With r2SCAN+U+rVV10, we obtain for Mg2MnSnO6 (magnesium manganese tin oxide) [P63/mcm, no. 193] a mass density of 4.60 g/cm^3 and an energy relative to competing phases of 210 meV per atom.